| crystal | case | functional | remark | result |
|---|---|---|---|---|
| NiSi(010) (clean surface, Pnma indexing, b = shortest axis) | F atom (in CF2; bonded to C; one of 2 alike) of reacted CF3 (split into CF2 (on Si) and F (on Si)), adsorbed at an areal density of 0.89/nm² | r2SCAN+rVV10 | the thin slab distorts; the surface is metastable, as it has a lower form; other products may be lower | F-C bond distance 1.35 angstrom; height h above the top non-H atom of the adsorbate-free slab 2.4 angstrom |
| bare CoSi2(111) slab whose topmost trilayer is Si–Co–Si | F atom (bonded to C; one of 6 alike) of intact adsorbed hexafluoroacetylacetone (enol), adsorbed at an areal density of 0.91/nm² | r2SCAN+rVV10 | - | F-C bond distance 1.34 angstrom; height h above the top non-H atom of the adsorbate-free slab 3.9 angstrom |
| amorphous SiO2 with 4.1 Si-CH3 per nm² | F atom (in C5H2F6O2; bonded to C; one of 6 alike) of reacted hexafluoroacetylacetone (enol) (turned into C6H5F6O2 (with CH3 from the slab, on Si)), coverage 0.69 per nm² | r2SCAN+rVV10 | one small patch, and a learned potential made the glass; other products may be lower | F-C bond distance 1.34 angstrom; height h above the top non-H atom of the adsorbate-free slab 0.3 angstrom |
| bare Mo(110) | F atom (in C4F4; bonded to C, and to Mo of the surface; one of 2 alike) of reacted hexafluorobutadiene (split into C4F4 (on Mo) and 2 × F (on Mo)), coverage 0.89 per nm² | r2SCAN+rVV10 | other products may be lower | F-C bond distance 1.51 angstrom; F–Mo(surf) bond length 2.24 angstrom; height h above the top non-H atom of the adsorbate-free slab 2.2 angstrom |
| gaseous carbonyl fluoride (COF2) | F atom (bonded to C; one of 2 alike), molecule in vacuo | r2SCAN+rVV10 | - | F-C bond distance 1.32 angstrom |
| amorphous Al2O3 surface at a coverage of 7.2 OH per nm² | F atom (bonded to C; one of 2 alike) of intact adsorbed CF2, adsorbed at an areal density of 0.90/nm² | r2SCAN+rVV10 | one small patch, and a learned potential made the glass; the surface is metastable, as it has a lower form; at best metastable, as a reacted form is lower; a bond of the surface opens | F-C bond distance 1.39 angstrom; height h above the top non-H atom of the adsorbate-free slab -0.1 angstrom |
| pristine TiN (100) facet | F atom (in C4F5; bonded to C, and to Ti of the surface) of reacted hexafluorobutadiene (split into C4F5 (on Ti) and F (on Ti)), adsorbed at an areal density of 0.86/nm² | r2SCAN+rVV10 | other products may be lower | F-C bond distance 1.42 angstrom; F–Ti(surf) bond length 2.32 angstrom; height h above the top non-H atom of the adsorbate-free slab 2.2 angstrom |
| uncovered (111) face of copper | F atom (bonded to C) of intact adsorbed CF, adsorbed at an areal density of 1.14/nm² | r2SCAN+rVV10 | - | F-C bond distance 1.31 angstrom; height h above the top non-H atom of the adsorbate-free slab 2.6 angstrom |